First-principles data

| Formula | Space group | System | Theory | Remark | Result |
|---|---|---|---|---|---|
| SrPd2GaSi | P4/nmm | neutral Pd vacancy (4-fold site), 40-atom cell | r2SCAN | - | N(E) within ~0.4 eV of EF 0.527 states/eV per atom |
| Nb6RuAu | Pm-3 | Li substituting for Au, 1 in 4 | HSE06 | - | N(E) within ~0.4 eV of EF 0.573 states/eV per atom |
| CoZr6As2 | P31m, trigonal | - | r²SCAN+rVV10 | - | N(E) within ~0.4 eV of EF 0.794 states/eV per atom |
| ZrHf2S4Te2 | P3m1, trigonal | neutral Va(Zr), simulation box of 36 atoms | r²SCAN+D3(BJ) | - | N(E) within ~0.4 eV of EF 0.185 states/eV per atom |
| Au7GaCa6 | P1, triclinic | pair in the middle configuration | r2SCAN | - | N(E) within ~0.4 eV of EF 0.457 states/eV per atom |
| Al2PtCo2Mo3 | Pm, monoclinic | neutral Al(Mo) (site 3 of 3), simulation box of 32 atoms | PBEsol | - | N(E) within ~0.4 eV of EF 0.955 states/eV per atom; spin polarization ratio near the Fermi energy -0.17 %; M_tot per cell 0.247 μB; max. atomic spin moment ms 0.098 μB |
| Ga4Zn3AgLa2 | P-4m2, tetragonal | neutral Va(Zn) (5-fold site), simulation box of 30 atoms | SOGGA | - | N(E) within ~0.4 eV of EF 0.474 states/eV per atom |
| Nb2Y2C3 | P-1, triclinic | neutral Va(C) (next to 3 Nb and 3 Y), simulation box of 35 atoms | HSE06 | - | N(E) within ~0.4 eV of EF 0.362 states/eV per atom |
| Ti5RbSe8 | C2/m, monoclinic | neutral Va(Se) (site 3 of 4), simulation box of 28 atoms | r2SCAN | - | N(E) within ~0.4 eV of EF 0.672 states/eV per atom |
| HgNa3F6 | R3, rhombohedral | In(Hg), sublattice concentration 1/4 | HSE06 | doubtful: the average over energy may be far from the value at the Fermi level itself, and can even change the other way | N(E) within ~0.4 eV of EF 0.406 states/eV per atom |
| RuBa3N3 | P6_3/m, hexagonal | neutral Va(N), simulation box of 28 atoms | PBEsol | - | N(E) within ~0.4 eV of EF 0.711 states/eV per atom |
| SnAlNb4C2 | P-6m2, hexagonal | - | BEEF-vdW | - | N(E) within ~0.4 eV of EF 0.476 states/eV per atom |